Calculated properties

r²SCAN gives Dy2Al3Si2(001) (C2/m, no. 12) (top layer half a plane of Al, then Al and Dy) a work function of 4.43 eV. r²SCAN+rVV10 predicts that TeSe(112) (I4/mmm, no. 139) (top layer TeSe, then TeSe) has a work function of 4.93 eV. r²SCAN predicts that the (111) surface of Co3Ni (Pm-3m) (ending in Co3Ni over Co3Ni) has a work function of 4.98 eV. r²SCAN predicts that ordered MnNi2Ga0.5Al0.5(112) (P4/mmm, no. 123) (top layer Mn2Ni4GaAl, then Mn2Ni4GaAl) has a work function of 4.71 eV. r²SCAN predicts that MnGaSn(110) (I4/mmm, no. 139) (top layer Mn, then GaSn) has a work function of 3.77 eV. r²SCAN predicts that Ti2Ga3(110) (P4/m, no. 83) (top layer Ti, then 2 Ga) has a work function of 3.85 eV. r²SCAN predicts that BaAg2Sn2(001) (I4/mmm, no. 139) (top layer Ba, then Sn) has a work function of 2.02 eV. r²SCAN predicts that the (101) surface of BaPdIn2Sn (I4mm) (ending in In over Pd) has a work function of 4.17 eV. r²SCAN gives the (111) surface of YV2Al20 (Fd-3m) (ending in Y over 3 Al) a work function of 3.64 eV. r²SCAN+rVV10 predicts that the (10-11) surface of Sr8AuN4 (R-3m) (ending in 2 Sr over 2 N) has a work function of 2.53 eV. r²SCAN gives NiRh3Ga2(0001) (P-3m1, no. 164) (top layer Rh, then Ga) a work function of 4.37 eV. r²SCAN gives the (2-1-14) surface of V6C5 (P3112) (ending in V6C5 over V6C5) a work function of 4.12 eV. r²SCAN gives Sc6Ga2CO(101) (P4/mmm, no. 123) (top layer half a plane of Sc2O, then ScGa) a work function of 3.21 eV. r²SCAN gives Sr3Ta4O12(110) (Im-3, no. 204) (top layer half a plane of O, then Sr2Ta2O2, 4 O and SrTa2O2) a work function of 3.01 eV. r²SCAN gives ordered Ta0.2Nb0.8(100) (I4/m, no. 87) (top layer Nb, then Nb and Ta) a work function of 3.96 eV. r²SCAN+rVV10 predicts that Bi2In2Te5(0001) (P-3m1, no. 164) (top layer Te, then In) has a work function of 5.02 eV.